Calculated properties

Within r2SCAN meta-GGA, Co5P3Yb (space group Pnma, orthorhombic) is found to have a DOS(EF) (with SOC) of 0.78 per eV per atom.
BaCuPt2 (space group R-3m, rhombohedral) was studied in r2SCAN meta-GGA, where its DOS(EF) (with SOC) equals 0.55 per eV per atom.
Within r2SCAN meta-GGA, LaPt9Y2 (space group R-3m, rhombohedral) is found to have a DOS(EF) (with SOC) of 0.74 per eV per atom and a binding energy per atom relative to free atoms (SOC included) of 5.87 eV/atom.
Ba2Rh4Sn3Bi (space group P-4m2) was studied in r2SCAN meta-GGA, where its DOS(EF) (with SOC) equals 0.58 per eV per atom.